r²SCAN gives a neutral Ge vacancy (site 9 of 9) in Sn7Ge9 (P3m1) (48-atom cell) (remark: doubtful: the moment doesn't fit the electron count, so bands are partly filled on this k-mesh) a net spin magnetic moment per cell of 0.667 μB and a largest local magnetic moment (spin contribution) of 0.096 μB.
r²SCAN gives platinum at the palladium position (Pt_Pd) in pyrite-type N2Pd (1/16 substitution) (remark: doubtful) a ΔE_sub of 0.55 eV.
vdW-DF-cx predicts that the (100) surface plane of rutile CrO2 (P42/mnm, tetragonal) (8.8 Å thick film) has a mean density of states in a window of roughly ±0.2 eV centred on EF of 0.370 states/eV per atom, a spin polarization near EF of 99.89 % and a largest local magnetic moment (spin contribution) of 2.167 μB.
r²SCAN gives AgCu5Ni (R3m, rhombohedral) a mean atomic volume of 12.2 Å^3/atom.
r²SCAN predicts that Cl substituting for B (site 1 of 2) in Ta3AlB8 (P6/mmm) (4.17% Cl) has an a-axis lattice constant of 3.075 Å, a lattice parameter c of 14.46 Å, a ⟨d⟩ from the doped site to its 3 NNs of 2.227 Å and a relative variation of the volume per atom of 8.237 %.
PBEsol+D3 predicts that the (010) surface plane of ordered HgSe0.2Te0.8 (Cm, monoclinic) (9.1 Å thick film) (remark: doubtful: the cells may differ in a second way, such as a distortion that only some of them made, so their differences needn't come from the stated change) has an electron affinity (EA) of 4.15 eV.
PBEsol+DMFT gives AgRh2Y3 (P4/mmm, tetragonal) a largest persistent d-electron local moment in the paramagnet of 0.071 μB, a largest instantaneous d-shell magnetic moment of 1.194 μB and a quasiparticle mass enhancement factor m*/mb of 1.059.
GGA-PBEsol predicts that platinum at the niobium position (Pt_Nb) (site 1 of 2) in BiNbO4 (P-1, triclinic) (1/4 substitution) has a ΔE_sub of 8.44 eV.
HSE predicts that Br substituting for C (4-fold site) in Al8C3N4 (R-3m) (1 in 9) has a mean density of states in a window of roughly ±0.4 eV centred on EF of 0.130 states/eV per atom.
HSE predicts that Ca3Ga2Ge2 (Immm, orthorhombic) has a mean density of states in a window of roughly ±0.4 eV centred on EF of 0.217 states/eV per atom.
r²SCAN gives antimony at the phosphorus position (Sb_P) (3-fold site) in BaP3 (C2/m, monoclinic) (1/24 substitution) an a-axis lattice constant of 11.84 Å, a unit-cell edge length b of 7.739 Å, a lattice parameter c of 4.820 Å, a ⟨d⟩ from the doped site to its 3 NNs of 2.501 Å and a relative variation of the volume per atom of 1.903 %.
LDA predicts that the (010) surface of TaW3 (Immm) (6.7 Å film) has a calculated VBM–CBM gap of 0.00 eV.